{"compound": "Nb4NiP", "space_group": "P4/mcc", "system": "(101) surface, 7.7 Å film", "method": "SCAN+rVV10", "calculated E_gap [eV]": 0.0}
{"compound": "AgIn2AsSe2(100)", "space_group": "I-4m2, tetragonal", "system": "film 6.4 angstroms in thickness", "method": "HISS+SOC", "remark": "doubtful: the run may have ended in a false, metastable or unconverged electronic or spin state", "calculated E_gap [eV]": 0.1}
{"compound": "La2SnSe5(100)", "space_group": "Pbam, orthorhombic", "system": "film 4.0 angstroms in thickness", "method": "HSE06", "calculated E_gap [eV]": 1.5, "lab value": "bulk La2SnSe5 (phase not stated): optical gap 1.65 eV"}
{"compound": "RuBiPb", "space_group": "Fdd2, orthorhombic", "method": "HSE06", "calculated E_gap [eV]": 0.0}